Calculated properties

orthorhombic barium strontium tin sulfide Ba2SrSnS4 (Imma), electron transport by r²SCAN + spin-orbit coupling → highest power factor over relaxation time (with a coefficient of at least 100 microvolt per K, 300 K) 3.8 ×10¹⁰ W/(m K² s), highest power factor over relaxation time (with a coefficient of at least 100 microvolt per K, 600 K) 26 ×10¹⁰ W/(m K² s)
Dion–Jacobson phase CsSr2Nb3O10, hole-type charge carriers by HSE06 + spin-orbit coupling → highest power factor over relaxation time (300 K) 24 ×10¹⁰ W/(m K² s), highest power factor over relaxation time (600 K) 41 ×10¹⁰ W/(m K² s), highest power factor over relaxation time (900 K) 51 ×10¹⁰ W/(m K² s)
monoclinic Cu2ZnSnTe2Se2 (C2), hole-type charge carriers by r²SCAN + spin-orbit coupling (remark: The undoped crystal's own electrons and holes change the coefficient by 10 μV/K or more up to 10¹⁹ per cm³ at 300 K, up to 10²⁰ at 600 K and up to 10²⁰ at 900 K, and the second set's often at heavier doping and lower temperature too. Those values, of which some even have their sign reversed, hang on the gap, and on giving electrons and holes the same relaxation time. r2SCAN usually makes a gap too narrow. HSE06 gives these bands a gap of 0.50 eV) → highest power factor over relaxation time (with a coefficient of at least 100 microvolt per K, 300 K) 5.7 ×10¹⁰ W/(m K² s), highest power factor over relaxation time (with a coefficient of at least 100 microvolt per K, 600 K) 29 ×10¹⁰ W/(m K² s)
orthorhombic lanthanum zirconium sulfide La2ZrS5 (Pnma), electron transport by HSE06 + spin-orbit coupling → highest power factor over relaxation time (300 K) 3.3 ×10¹⁰ W/(m K² s), highest power factor over relaxation time (600 K) 9.7 ×10¹⁰ W/(m K² s), highest power factor over relaxation time (900 K) 16 ×10¹⁰ W/(m K² s)